Computed values

Q: What does MACE-MPA-0 (machine-learned potential) give for NbMoPt6 [P4/mmm, tetragonal]?
A: The formation energy from the elements is -0.32 eV/atom.

Task: estimate the SevenNet-l3i5 (machine-learned potential) result for Ir8Ge [I4/mmm, tetragonal].
Answer: formation energy from the elements -0.02 eV/atom

Q: What does MACE-MPA-0 (machine-learned potential) give for Cd4SnTe5 [I4/mmm, tetragonal]?
A: The formation energy from the elements is -0.31 eV/atom.

Q: What does optB86b-vdW give for C10H12P2 [P-1] (remark: doubtful: it includes the strain energy of another functional's geometry)?
A: The formation energy from the elements is 0.01 eV/atom.

Task: estimate the HSE06 result for W2CrS4Se2 [P3m1, trigonal] (remark: doubtful: it includes the strain energy of another functional's geometry).
Answer: formation energy from the elements -0.62 eV/atom

Q: What does PBEsol give for strontium magnesium tetrafluoride (SrMgF4) [I41/a, tetragonal]?
A: The formation energy from the elements is -3.67 eV/atom.

Q: What does r2SCAN+SOC give for Hf4Sb2AsP [P-3m1]?
A: The formation energy from the elements is -1.01 eV/atom.

Task: estimate the PET-OMat-S (machine-learned potential) result for Pd7PbAs2 [I4/mmm, tetragonal].
Answer: formation energy from the elements -0.34 eV/atom

Task: estimate the r2SCAN result for CaPtAs2 [Cmcm, orthorhombic] (remark: doubtful: it includes the strain energy of another functional's geometry).
Answer: formation energy from the elements -0.84 eV/atom

Task: estimate the PBEsol result for cobalt digermanide (CoGe2) [C2/m, monoclinic].
Answer: formation energy from the elements -0.20 eV/atom

Task: estimate the MACE-MPA-0 (machine-learned potential) result for Ba2Au2AsSb [P-6m2].
Answer: formation energy from the elements -0.92 eV/atom

Q: What does HSE06 give for Cs2InBr5 [P4/mmm, tetragonal]?
A: The formation energy from the elements is -1.55 eV/atom.

Task: estimate the PBEsol result for Ta2W3Ru4 [P-3m1].
Answer: formation energy from the elements 0.06 eV/atom

Q: What does PBEsol give for Fe2InGa3Se8 [C2, monoclinic] (magnetic ordering: ferromagnetic)?
A: The formation energy from the elements is -0.39 eV/atom.

Task: estimate the LDA result for Ba2Pb2As2O [I4/mmm, tetragonal] (remark: doubtful: it includes the strain energy of another functional's geometry).
Answer: formation energy from the elements -0.99 eV/atom

Task: estimate the PET-MAD-S 1.6 (machine-learned potential) result for Mg4CdS3Se2 [R3m, rhombohedral].
Answer: formation energy from the elements -1.42 eV/atom

Task: estimate the HSE06 result for Ba2BiI [R-3m, rhombohedral].
Answer: formation energy from the elements -1.56 eV/atom

Task: estimate the PBEsol result for gallium(III) phosphate (GaPO4) [C2/m, monoclinic].
Answer: formation energy from the elements -1.91 eV/atom
In experiments on GaPO4 (trigonal, P3121), the formation enthalpy is -1413 kJ/mol, or -2.441 eV/atom.

Task: estimate the BLYP result for HfTiAu2Cu2In2 [I-4, tetragonal] (remark: doubtful: it includes the strain energy of another functional's geometry).
Answer: formation energy from the elements -0.06 eV/atom

Q: What does r2SCAN give for PdNi2CoIn2 [Cmmm, orthorhombic]?
A: The formation energy from the elements is 0.04 eV/atom.

Q: What does MS1 give for SrCa5Te6 [C2/m, monoclinic] (remark: doubtful: it includes the strain energy of another functional's geometry)?
A: The formation energy from the elements is -1.76 eV/atom.

Q: What does PBEsol give for Mg2ZnSnO4 [C2/m] (remark: doubtful: it relaxed to a cell whose proportions differ from the given one's by over 8%)?
A: The formation energy from the elements is -1.84 eV/atom.

Task: estimate the WC result for Fe3Pt2 [I4/mmm, tetragonal] (remark: doubtful: it includes the strain energy of another functional's geometry).
Answer: formation energy from the elements -0.09 eV/atom

Task: estimate the LDA result for YOs2GeP [I4mm, tetragonal] (remark: doubtful: it includes the strain energy of another functional's geometry).
Answer: formation energy from the elements -0.68 eV/atom